First-principles data

initial complex formed between RhCl(CO) and H2O in the gas phase before the oxidative-addition step that yields RhH(OH)Cl(CO), S = 1
functional: r2SCAN-D4//ωB97X-D3(BJ)
remark: not checked against measurements
298 K enthalpy referenced to the isolated reactants: -63.4 kJ/mol